Computed values

a shorted capacitor of tetragonal (P4mm) PbTiO3 (001) between Ni-ended NiAl(001) electrodes, 16 cation planes thick, ending in TiO2 below and PbO above, CsCl-type NiAl strained to fit the film, abrupt single-domain model, polarized away from the top interface, planes counted from the interface that the polarization points away from; r2SCAN+rVV10 (remark: not checked against measurements); Bader charge averaged over the cations in cation plane 13: 1.43 e; Bader charge averaged over the cations in cation plane 14: 2.29 e; Bader charge averaged over the cations in cation plane 15: 1.43 e; Bader charge averaged over the cations in cation plane 16: 2.03 e